HSE06 gives the complex formed by Li replacing Al and S replacing N in 2H-AlN (charge +2, spin 3/2, about C3v symmetry, nucleus: Al with 4 N at 1.87 to 1.89 Å, 1.89 Å from the atom with the most spin, mean of 6 alike) (remark: the ground state is unsure; the isotropic part lacks core polarization) an isotropic ²⁷Al hyperfine coupling a of -9.22 MHz and an axial ²⁷Al hyperfine coupling b (A∥ = a + 2b) of 0.29 MHz.
DD-PBE0 on HSE06 geometries gives the complex formed by Ge replacing Al and Hf replacing Al in α-Al2O3 (charge +1, spin 1/2, about C3 symmetry, nucleus: Al with 6 O at 1.83 to 2.05 Å, 2.92 Å from the atom with the most spin, mean of 3 alike) (remark: this charge is never the stable one; the isotropic part lacks core polarization) an isotropic ²⁷Al hyperfine coupling a of -4.31 MHz and an axial ²⁷Al hyperfine coupling b (A∥ = a + 2b) of 0.49 MHz.